First-principles data

DFT-r2SCAN predicts that an O atom (bonded to 1 In, 1 Ga and 1 Zn; 2.57 Å from the defect) at an O vacancy holding one H (charge -1; as H on metal; the missing O was bonded to 2 In, 1 Ga and 1 Zn; nearest metals Ga at 1.8 Å, Zn at 1.9 Å, In at 2.3 Å, In at 3.5 Å and In at 3.6 Å) in a-InGaZnO4 obtained at a quenching rate of 270 K ps⁻¹ (remark: not checked against measurements; a learned potential made the glass; metals trap two of the electrons, and in HSE06 such forms are almost never as stable as charge +1; includes a lasting rearrangement of the glass; without the cell's charged background, about 0.2 eV higher per unit of positive charge; with the core hole its sign may differ) has an O 1s binding energy shift without final-state effects, relative to the O average in the defect-free film of 0.15 eV and an initial-state chemical shift of the O 1s XPS binding energy from the same atom's defect-free value of 0.24 eV.